{"formula": "K4GeSe4", "sg": "P-43n", "xc": "HSE06", "computed minimum vertical gap between the valence and conduction bands [eV]": 3.23}
{"formula": "Sn2TeO7", "sg": "P21212", "xc": "HSE06", "computed minimum vertical gap between the valence and conduction bands [eV]": 2.64}
{"formula": "GdZnPO", "sg": "R-3m", "xc": "HSE06", "computed minimum vertical gap between the valence and conduction bands [eV]": 2.12}
{"formula": "CuScSe2", "sg": "P63mc", "xc": "HSE06", "computed minimum vertical gap between the valence and conduction bands [eV]": 2.23}
{"formula": "YCuTe2", "sg": "P3m1", "xc": "HSE06", "computed minimum vertical gap between the valence and conduction bands [eV]": 2.13}
{"formula": "ordered BeTe0.75Se0.25", "sg": "Pmn21", "xc": "HSE06", "computed minimum vertical gap between the valence and conduction bands [eV]": 3.07, "ρ_calc [g/cm3]": 4.94, "signed distance to the hull of all other phases (positive above) [meV/atom]": 24}
{"formula": "Rb2SeF6", "sg": "Fm-3m", "xc": "HSE06", "computed minimum vertical gap between the valence and conduction bands [eV]": 5.75}
{"formula": "LiReO2F4", "sg": "P-421m", "xc": "r2SCAN+rVV10", "computed minimum vertical gap between the valence and conduction bands [eV]": 3.77}